First-principles data

According to r2SCAN meta-GGA, tetragonal MnRh2Cu in P4/mmm, No. 123 has a Mn 3d projected DOS at the Fermi level (states/eV per Mn atom) of 0.56, a Rh 4d projected DOS at the Fermi level (states/eV per Rh atom) of 1.38 and a Cu 3d projected DOS at the Fermi level (states/eV per Cu atom) of 0.41. At the r2SCAN meta-GGA level, Y2NiIrB2N2 in P-4m2 shows an Y 4d projected DOS at the Fermi level (states/eV per Y atom) of 0.38, a Ni 3d projected DOS at the Fermi level (states/eV per Ni atom) of 0.41, an Ir 5d projected DOS at the Fermi level (states/eV per Ir atom) of 0.47, a B 2p projected DOS at the Fermi level (states/eV per B atom) of 0.15 and a N 2p projected DOS at the Fermi level (states/eV per N atom) of 0.11. At the r2SCAN meta-GGA level, tetragonal La2FeRuAs2O2 in P-4m2, No. 115 shows a La 5d projected DOS at the Fermi level (states/eV per La atom) of 0.028, a La 4f projected DOS at the Fermi level (states/eV per La atom) of 0.006, a Fe 3d projected DOS at the Fermi level (states/eV per Fe atom) of 0.18, a Ru 4d projected DOS at the Fermi level (states/eV per Ru atom) of 0.16, an As 4s projected DOS at the Fermi level (states/eV per As atom) of 0.001 and an As 4p projected DOS at the Fermi level (states/eV per As atom) of 0.044. At the r2SCAN meta-GGA level, orthorhombic CaMgZn in Pnma, No. 62 shows a Ca 3d projected DOS at the Fermi level (states/eV per Ca atom) of 0.61 and a Zn 3d projected DOS at the Fermi level (states/eV per Zn atom) of 0.004. At the r2SCAN meta-GGA level, SrMg2ZnIn4 in R-3m shows a Sr 4d projected DOS at the Fermi level (states/eV per Sr atom) of 0.45, a Zn 3d projected DOS at the Fermi level (states/eV per Zn atom) of 0.007, an In 5s projected DOS at the Fermi level (states/eV per In atom) of 0.065 and an In 5p projected DOS at the Fermi level (states/eV per In atom) of 0.35. At the r²SCAN+U level, CrAm2O4 in I4/mmm shows a Cr 3d projected DOS at the Fermi level (states/eV per Cr atom) of 0.005, an Am 6d projected DOS at the Fermi level (states/eV per Am atom) of 0.005, an Am 5f projected DOS at the Fermi level (states/eV per Am atom) of 0.43 and an O 2p projected DOS at the Fermi level (states/eV per O atom) of 0.021. At the r2SCAN meta-GGA level, TaPt5Cu2 in I4/mmm shows a Ta 5d projected DOS at the Fermi level (states/eV per Ta atom) of 0.34, a Pt 5d projected DOS at the Fermi level (states/eV per Pt atom) of 0.32 and a Cu 3d projected DOS at the Fermi level (states/eV per Cu atom) of 0.17. According to r2SCAN meta-GGA, HfTi12Sn3 in Pmmm has a Hf 5d projected DOS at the Fermi level (states/eV per Hf atom) of 0.46, a Ti 3d projected DOS at the Fermi level (states/eV per Ti atom) of 0.81, a Sn 5s projected DOS at the Fermi level (states/eV per Sn atom) of 0.014 and a Sn 5p projected DOS at the Fermi level (states/eV per Sn atom) of 0.14. According to r2SCAN meta-GGA, orthorhombic Y2Ir3Ga9 in Cmcm, No. 63 has an Y 4d projected DOS at the Fermi level (states/eV per Y atom) of 0.43, an Ir 5d projected DOS at the Fermi level (states/eV per Ir atom) of 0.29, a Ga 4s projected DOS at the Fermi level (states/eV per Ga atom) of 0.027 and a Ga 4p projected DOS at the Fermi level (states/eV per Ga atom) of 0.16. At the r2SCAN meta-GGA level, Pt4AuIn in P21/m shows a Pt 5d projected DOS at the Fermi level (states/eV per Pt atom) of 0.73, an Au 5d projected DOS at the Fermi level (states/eV per Au atom) of 0.13, an In 5s projected DOS at the Fermi level (states/eV per In atom) of 0.11 and an In 5p projected DOS at the Fermi level (states/eV per In atom) of 0.16. At the r2SCAN meta-GGA level, MnIr3 in I4/mmm shows a Mn 3d projected DOS at the Fermi level (states/eV per Mn atom) of 0.57 and an Ir 5d projected DOS at the Fermi level (states/eV per Ir atom) of 0.88. According to r2SCAN meta-GGA, tetragonal Dy5Ir4Si10 in P4/mbm, No. 127 has a Dy 5d projected DOS at the Fermi level (states/eV per Dy atom) of 0.45, an Ir 5d projected DOS at the Fermi level (states/eV per Ir atom) of 0.33 and a Si 3p projected DOS at the Fermi level (states/eV per Si atom) of 0.23.